First-principles data

formula	symmetry	case	theory	remark	result	experiment
ordered Ge0.5Si2.5N4	Pm	under uniaxial strain of -1% in the [010] direction	r²SCAN	doubtful	electron effective mass 0.46 electron masses	-
WTiS3Se	P3m1	-	GFN1-xTB (tight binding)	-	theoretical band gap 0.00 eV	-
ZrTi2N3	Immm	(001) in-plane biaxial strain of +1%	r²SCAN	-	volume 10.6 Å³ per atom	-
CaZnO2	Cm	-	PBE	-	mean distance from the Ca site to its 4 nearest neighbours 2.257 Å	-
CoRuNi2Ge4	Pm	under uniaxial strain of +1.2% in the [010] direction	PBEsol	-	lattice constant a 5.525 Å; lattice constant b 3.212 Å; lattice constant c 6.057 Å; density 8.773 g/cm³; mean distance to the nearest neighbour 2.357 Å; shortest distance from Co to its first shell of neighbours 2.362 Å	-
cubic K2SnBr6	Fm-3m	-	r²SCAN	-	volume 33.4 Å³ per atom	-
Ti4CdSnC2	P-6m2	on the lattice of Zr4CdSnC2	LDA	-	density of states within about 0.2 eV of the Fermi level 0.673 states/eV per atom	-
CoNi3Al4	P4/mmm	(001) in-plane biaxial strain of +0.75%	PBEsol	-	lattice constant a 4.069 Å; lattice constant c 5.646 Å; density 6.091 g/cm³; mean distance to the nearest neighbour 2.473 Å; shortest distance from Co to its first shell of neighbours 2.470 Å; longest distance from Co to its first shell of neighbours 2.470 Å	-
MgSiO3	Imm2	initial space group Imm2	PBEsol	-	formation energy -2.73 eV per atom	MgSiO3 (enstatite, Pbca): formation enthalpy -1545.6 kJ/mol (298 K, assessed for consistency with phase equilibria)
Cu	Fm-3m	-	PBEsol	-	bulk modulus 168 GPa	bulk modulus 140 GPa (293 K, soft)
In6Se5S	-	two-dimensional crystal, +1% uniaxial strain along the shortest lattice vector	r²SCAN	-	energy relative to the unstrained cell 0.575 meV/atom; uniaxial stress, positive in tension 0.525 N/m	-
Ag2Sn3	P-3m1	-	PBE+D3(BJ)	-	volume 24.6 Å³ per atom	-